Q: What does WC give for a neutral In-on-Sb antisite (site 5 of 8) in ordered In$_{0.125}$Ga$_{0.75}$Al$_{0.125}$Sb [P1, triclinic] (32-atom cell, μ$_i$ = μ$_i$(pure element)) (remark: doubtful: it includes the strain energy of another functional's geometry)?
A: The formation enthalpy is 1.24 eV.

Q: What does PET-OMat-S (machine-learned potential) give for a neutral Mn-on-Ge antisite in CuMn$_2$Ge [P4/mmm, tetragonal] (32-atom cell, μ$_i$ = μ$_i$(pure element))?
A: The formation enthalpy is 1.12 eV.

Q: What does optB86b-vdW give for a neutral Cd vacancy defect (next to 2 S and 2 Se) in ordered CdS$_{0.75}$Se$_{0.25}$ [P-4m2, tetragonal] (32-atom cell, μ$_i$ = μ$_i$(pure element)) (remark: doubtful: it includes the strain energy of another functional's geometry)?
A: The formation enthalpy is 3.57 eV.

Task: estimate the r²SCAN result for neutral interstitial F in ordered WReS$_{0.5}$Se$_{3.5}$ [P1, triclinic] (24-atom cell, μ$_i$ = μ$_i$(pure element)) (remark: doubtful: it includes the strain energy of another functional's geometry).
Answer: formation enthalpy -1.88 eV

Q: What does TM give for a neutral S vacancy defect (site 2 of 3) in CrLa$_3$BeS$_7$ [P6$_3$, hexagonal] (24-atom cell, μ$_i$ = μ$_i$(pure element)) (remark: not the ground state; doubtful: it includes the strain energy of another functional's geometry)?
A: The formation enthalpy is 3.59 eV.

Task: estimate the r²SCAN result for a neutral Cd vacancy defect in ordered Mg$_{0.5}$Cd$_{0.5}$S$_{0.5}$Te$_{0.5}$ [Pmm2, orthorhombic] (32-atom cell, μ$_i$ = μ$_i$(pure element)).
Answer: formation enthalpy 2.96 eV

Task: estimate the PBEsol result for a neutral Zn vacancy (site 1 of 2) in K2Zn3O4 [C2/c] (36-atom cell, from the pure elements).
Answer: formation enthalpy 4.19 eV

Q: What does HSE06 give for a neutral Ti vacancy defect (next to 10 Al and 2 Ti) in Al$_7$NiTi$_4$ [Immm, orthorhombic] (36-atom cell, μ$_i$ = μ$_i$(pure element)) (remark: doubtful: it includes the strain energy of another functional's geometry)?
A: The formation enthalpy is 2.71 eV.

Task: estimate the PBEsol result for a neutral Ni-on-Al antisite (next to 6 Al, 1 Ni, 3 Pt and 4 Ru) in Al$_4$NiPtRu$_2$ [R-3m, rhombohedral] (32-atom cell, μ$_i$ = μ$_i$(pure element)).
Answer: formation enthalpy 1.49 eV

Q: What does r²SCAN+rVV10 give for a neutral Fe-on-Ir antisite in Hf2FeIr [P4/mmm] (32-atom cell, from the pure elements)?
A: The formation enthalpy is 1.68 eV.

Q: What does HSE06 give for a neutral native Te interstitial in La$_5$Ge$_2$Te [Fmmm, orthorhombic] (32-atom cell, μ$_i$ = μ$_i$(pure element)) (remark: doubtful: it includes the strain energy of another functional's geometry)?
A: The formation enthalpy is -0.45 eV.

Q: What does HSE06 give for a neutral Ga vacancy defect in GaCo$_2$Hf [Fm-3m, cubic] (32-atom cell, μ$_i$ = μ$_i$(pure element)) (remark: doubtful: it includes the strain energy of another functional's geometry)?
A: The formation enthalpy is 4.43 eV.

Task: estimate the HSE06 result for a neutral Ni vacancy defect (11-fold site) in HfNi$_6$Ge$_4$ [P-6m2, hexagonal] (33-atom cell, μ$_i$ = μ$_i$(pure element)) (remark: doubtful: it includes the strain energy of another functional's geometry).
Answer: formation enthalpy 1.32 eV

Q: What does PBEsol give for a neutral Ga vacancy defect (next to 4 Au and 8 Rh) in Ga$_2$AuRh$_4$Fe [P4/mmm, tetragonal] (32-atom cell, μ$_i$ = μ$_i$(pure element))?
A: The formation enthalpy is 3.24 eV.

Task: estimate the r²SCAN+D3(BJ) result for a neutral Hf-on-Ag antisite (site 2 of 2) in HfAg$_2$RbCsSe$_4$ [P2, monoclinic] (36-atom cell, μ$_i$ = μ$_i$(pure element)) (remark: doubtful: it includes the strain energy of another functional's geometry).
Answer: formation enthalpy 0.71 eV

Q: What does HSE06 give for a neutral Mg vacancy defect (site 2 of 2) in La$_4$Mg$_3$ [Cmmm, orthorhombic] (28-atom cell, Mg-rich growth conditions) (remark: doubtful: it includes the strain energy of another functional's geometry)?
A: The formation enthalpy is 0.88 eV.

Q: What does SevenNet-0 (machine-learned potential) give for a neutral Ba-on-Ga antisite (site 2 of 5) in ordered BaIn$_{0.5}$Ga$_{3.5}$ [P-4m2, tetragonal] (30-atom cell, μ$_i$ = μ$_i$(pure element))?
A: The formation enthalpy is 0.68 eV.

Q: What does PBEsol give for neutral interstitial Cu in SrSbAsO$_6$ [P312, trigonal] (27-atom cell, μ$_i$ = μ$_i$(pure element))?
A: The formation enthalpy is 2.86 eV.

Task: estimate the SevenNet-l3i5 (machine-learned potential) result for a neutral Rh vacancy defect in SnRhZrLi [F-43m, cubic] (32-atom cell, μ$_i$ = μ$_i$(pure element)).
Answer: formation enthalpy 2.56 eV

Task: estimate the HSE06 result for a neutral Pt vacancy defect in Al$_2$Pt$_3$Ca [P6/mmm, hexagonal] (36-atom cell, μ$_i$ = μ$_i$(pure element)) (remark: doubtful: it includes the strain energy of another functional's geometry).
Answer: formation enthalpy 2.75 eV

Q: What does PET-OMat-S (machine-learned potential) give for a neutral Ca vacancy defect (site 1 of 2) in ordered CaHf$_{0.5}$Zr$_{0.5}$Sb$_2$ [P2/m, monoclinic] (32-atom cell, μ$_i$ = μ$_i$(pure element))?
A: The formation enthalpy is 2.81 eV.

Q: What does PBEsol give for a neutral O interstitial in Y2BiTe [R-3m] (28-atom cell, from the pure elements)?
A: The formation enthalpy is -3.97 eV.

Q: What does HSE06 give for a neutral vanadium vacancy defect (next to 4 Ti and 4 V) in V$_3$Ti [Fm-3m, cubic] (32-atom cell, V-rich growth conditions) (remark: doubtful: it includes the strain energy of another functional's geometry)?
A: The formation enthalpy is 0.44 eV.

Q: What does r²SCAN+SOC give for a neutral Zr vacancy defect (site 1 of 2) in ordered Zr$_{0.75}$Ti$_{0.25}$N [Cmmm, orthorhombic] (32-atom cell, μ$_i$ = μ$_i$(pure element))?
A: The formation enthalpy is 2.16 eV.